Simulation summary

L12 FePt3 (space group Pm-3m, #221) (ε_biax = +0.8% in the (001) plane) was studied in r2SCAN (remark: not the ground state), where its lowest zone-center optical phonon frequency (negative if imaginary) equals 100.9 cm-1.
Within r2SCAN, ScZr2N3 (space group C2/m, #12) is found to have a cell volume per atom of 11.8 Å^3/atom.
Within LAK, Mg2Pd2Al (space group Immm, #71) (+0.5% uniaxial deformation along [001]) is found to have a density of states N(E) averaged over approximately EF ± 0.2 eV of 0.358 states/eV per atom.
AgAlSnS4 (space group I-4, #82) was studied in HSE06, where its computed bandgap energy equals 2.79 eV.